Co2SrBaO4 (#82); r2SCAN+U; density ρ: 5.65 g/cm³
RuAl2 (I4/mmm); DFT (PBEsol); net magnetization: 0.00 μB per atom
BiCoO3 (R-3); r2SCAN+rVV10; E_f: -1.28 eV per atom
BaSrScNbO6 (F-43m); HSE06 hybrid DFT; theoretical band-gap energy: 4.30 eV
LuMgBC2 (R3m); r2SCAN meta-GGA; density ρ: 5.81 g/cm³; formation energy ΔEcp relative to the most competing phases: 185 meV per atom; cohesive energy: 5.69 eV per atom
MoNb4B5 (#63); DFT (PBE); density ρ: 7.71 g/cm³; formation energy ΔEcp relative to the most competing phases: 1 meV per atom; cohesive energy: 7.30 eV per atom; total density of states (TDOS) at EF: 0.31 per eV per atom
Mn3Li3K2O8 (#5); r2SCAN+U; net magnetization: 0.12 μB per atom
GaIrTaLi (#216); DFT (PBE); net magnetization: 0.00 μB per atom